{"compound": "clean (0001) facet of Ru", "system": "reaction [C6H15O3Si]* + Ru(tmm)(CO)3 → [C6H15O3Si]Ru(tmm)(CO)2* + CO (Ru(tmm)(CO)3 = tricarbonyl(trimethylenemethane)ruthenium) at a full inhibitor layer of trimethoxy(propyl)silane (bound by Si(nPr)(OMe)3 → SiC6H15O3* + ½ H2; 1.9 per nm²), 1.57 nm² supercell", "method": "r2SCAN+rVV10", "remark": "not checked against measurements; an unconfirmed saddle", "transition-state energy (relative to the separated reactants) [eV]": 1.41, "activation barrier (from the adsorbed state) [eV]": 1.96}
{"compound": "a-Si3N4 with 4.3 NH2/nm² and 4.3 NH/nm²", "system": "reaction N-H* + Ru(EtCp)2 → N-Ru(EtCp)* + EtCpH (Ru(EtCp)2 = bis(ethylcyclopentadienyl)ruthenium) at a full inhibitor layer of 2,2,6,6-tetramethyl-3,5-heptanedione (enol) (bound by Hthd + NH2* → C11H19O2* + NH3; 1.7 per nm²), less one molecule per cell,, 1.16 nm² supercell", "method": "optB88-vdW//r2SCAN+rVV10", "remark": "not checked against measurements; its edge-sharing tetrahedra may be unusually reactive; one patch of a glass that a learned potential made; the reference layer relaxed to a lower form; the slab has a lower form", "transition-state energy (relative to the separated reactants) [eV]": 1.09, "shift of the transition-state energy by the inhibitor (inhibited less uninhibited surface, each at its best site) [eV]": -0.20, "reaction energy (from the separated reactants to the adsorbed products) [eV]": 0.36, "reaction energy (from the separated reactants to the separated products) [eV]": 2.21}